Calculated properties

## gas-phase dissociative electron attachment e⁻ + TeH(NHtBu) → TeH + NHtBu⁻
ωB97M-V//ωB97X-D3(BJ) results
remark: not checked against measurements
thermochemical threshold Eth(0 K): 1.18 eV

## gas-phase dissociative electron attachment e⁻ + AsCl2(OtBu) → AsCl2 + OtBu⁻
CCSD(T)//ωB97X-D3(BJ) results
remark: not checked against measurements
thermochemical threshold Eth(0 K): 1.36 eV

## gas-phase dissociative ionization e⁻ + CoCp(PH3) → CoCp + PH3⁺ + 2 e⁻
CCSD(T)//ωB97X-D3(BJ) results
remark: not checked against measurements; some of this molecule's thresholds have a large triples correction
thermochemical threshold Eth(0 K): 11.41 eV

## gas-phase dissociative electron attachment e⁻ + Ga(NH2)(NHtBu)2 → Ga(NHtBu)2⁻ + NH2
r2SCAN-D4//ωB97X-D3(BJ) results
remark: not checked against measurements
thermochemical threshold Eth(0 K): 2.00 eV

## gas-phase dissociative electron attachment e⁻ + Ge(NH2)(dmamp) → Ge(dmamp) + NH2⁻, dmamp: 1-dimethylamino-2-methyl-2-propoxo
ωB97M-V//ωB97X-D3(BJ) results
remark: not checked against measurements
thermochemical threshold Eth(0 K): 2.85 eV

## gas-phase dissociative electron attachment e⁻ + WMe5 → WMe4⁻ + CH3
CCSD(T)//ωB97X-D3(BJ) results
remark: not checked against measurements
thermochemical threshold Eth(0 K): 1.48 eV

## the gas-phase dissociative electron attachment e⁻ + YH(tBu)2 → YH(tBu)⁻ (rearranged) + tBu
ωB97M-V//ωB97X-D3(BJ) results
remark: not checked against measurements
thermochemical threshold Eth(0 K): 1.76 eV

## gas-phase dissociative ionization e⁻ + ZrCpBr2 → ZrCpBr + Br⁺ + 2 e⁻
CCSD(T)//ωB97X-D3(BJ) results
remark: not checked against measurements
thermochemical threshold Eth(0 K): 16.15 eV

## gas-phase ion-pair formation e⁻ + ScPhCl2 → ScPhCl⁺ + Cl⁻ + e⁻
B2GP-PLYP-D3(BJ)//ωB97X-D3(BJ) results
remark: not checked against measurements
thermochemical threshold Eth(0 K): 7.90 eV

## gas-phase dissociative ionization e⁻ + FeCpMe(CO)2 → FeCp(CO)2⁺ + CH3 + 2 e⁻
PBE0-D3(BJ)//ωB97X-D3(BJ) results
remark: not checked against measurements
thermochemical threshold Eth(0 K): 8.69 eV

## gas-phase dissociative ionization e⁻ + CoFCl(tmeda) → CoCl(tmeda)⁺ + F + 2 e⁻, tmeda: tetramethylethylenediamine
ωB97M-V//ωB97X-D3(BJ) results
remark: not checked against measurements
thermochemical threshold Eth(0 K): 10.64 eV

## electron-induced gas-phase heterolytic cleavage of MgH(NiPr2) to MgH⁻ and NiPr2⁺ with rearrangement of the cation
ωB97M-V//ωB97X-D3(BJ) results
remark: not checked against measurements
thermochemical threshold Eth(0 K): 6.90 eV

## gas-phase ion-pair formation e⁻ + LaCl2(NHtBu) → LaCl(NHtBu)⁺ + Cl⁻ + e⁻
PBE0-D3(BJ)//ωB97X-D3(BJ) results
remark: not checked against measurements
thermochemical threshold Eth(0 K): 6.82 eV

## gas-phase dissociative ionization e⁻ + SbCl3(NMe3) → SbCl3 + NMe3⁺ + 2 e⁻
CCSD(T)//ωB97X-D3(BJ) results
remark: not checked against measurements
thermochemical threshold Eth(0 K): 8.46 eV

## the gas-phase dissociative ionization e⁻ + Sc(NH2)(NEtMe)2 → Sc(NEtMe)2⁺ (rearranged) + NH2 + 2 e⁻
B2GP-PLYP-D3(BJ)//ωB97X-D3(BJ) results
remark: not checked against measurements
thermochemical threshold Eth(0 K): 9.12 eV

## gas-phase dissociative ionization e⁻ + WCl5(NEt2) → WCl5 + NEt2⁺ (rearranged) + 2 e⁻
r2SCAN-D4//ωB97X-D3(BJ) results
remark: not checked against measurements
thermochemical threshold Eth(0 K): 7.45 eV

## the gas-phase ion-pair formation e⁻ + LaCp2(SH) → LaCp(SH)⁺ + Cp⁻ + e⁻
ωB97M-V//ωB97X-D3(BJ) results
remark: not checked against measurements
thermochemical threshold Eth(0 K): 7.73 eV

## the gas-phase dissociative ionization e⁻ + TeCl(OSiMe3) → TeCl + OSiMe3⁺ (rearranged) + 2 e⁻
ωB97M-V//ωB97X-D3(BJ) results
remark: not checked against measurements
thermochemical threshold Eth(0 K): 8.74 eV

## the gas-phase dissociative electron attachment e⁻ + BCl2(hmds) → BCl2 + hmds⁻, hmds: bis(trimethylsilyl)amido
r2SCAN-D4//ωB97X-D3(BJ) results
remark: not checked against measurements
thermochemical threshold Eth(0 K): 2.77 eV

## the gas-phase ion-pair formation e⁻ + Zr(NMe2)3(OSiH3) → Zr(NMe2)3⁺ + SiH3O⁻ + e⁻
ωB97M-V//ωB97X-D3(BJ) results
remark: not checked against measurements
thermochemical threshold Eth(0 K): 7.87 eV

## gas-phase dissociative ionization e⁻ + Co(MeCp)(C4H6) → Co(C4H6)⁺ + MeCp + 2 e⁻, ligand: butadiene
r2SCAN-D4//ωB97X-D3(BJ) results
remark: not checked against measurements
thermochemical threshold Eth(0 K): 10.76 eV

## gas-phase dissociative ionization e⁻ + V(SiMe3)Cl3 → V(SiMe3)Cl2 + Cl⁺ + 2 e⁻
r2SCAN-D4//ωB97X-D3(BJ) results
remark: not checked against measurements
thermochemical threshold Eth(0 K): 16.96 eV

## TaCl4⁺ + NiPr2 + 2e⁻ channel in electron ionization of gas-phase TaCl4(NiPr2)
B2GP-PLYP-D3(BJ)//ωB97X-D3(BJ) results
remark: not checked against measurements
thermochemical threshold Eth(0 K): 10.60 eV